compound & system & method & remark & energy of reactive adsorption from the gas phase, negative for exothermic adsorption [eV] \\
\hline
SiMe4 adsorbed on fluorinated rutile SnO2(110), with 4.7 terminal F and 4.7 bridging F per nm² & coverage 0.78 per nm², reacted: split into SiC2H6 (on F) and C2H6 (unbound), 2 Si-C bonds opened and 1 C-C bond formed & RPBE-D3//r²SCAN+rVV10 & not checked against measurements; electrons probably enter the slab's conduction band, so it's sensitive to the cell and method; depends on the slab's thickness; other products may be lower & -2.83 \\